Calculated properties

CaH3Ni [Pm-3m] by r2SCAN => pressure derivative of the highest zone-centre vibrational frequency 19.38 cm⁻¹ per GPa, Gruneisen parameter of the highest-frequency Gamma-point phonon 1.66, smallest zone-centre mode Grüneisen parameter γi (ω > 50 cm⁻¹) 0.66, bulk modulus B under hydrostatic conditions 101 GPa, highest Γ-point phonon frequency without LO–TO splitting 1183 cm^-1